DFT results

crystal & symmetry & system & theory & remark & shortest interatomic distance d(Mg–F) at the highest stress for pairs that were neighbours before straining [Å] & largest separation of initially neighbouring magnesium and fluorine atoms at the highest stress reached [Å] \\
\hline
tetragonal MgF$_{2}$ & P4$_{2}$/mnm, No. 136 & rutile-type structure, uniaxial tension along [001], other stresses relaxed & r2SCAN & past the first instability in r2SCAN & 1.87 & 2.34 \\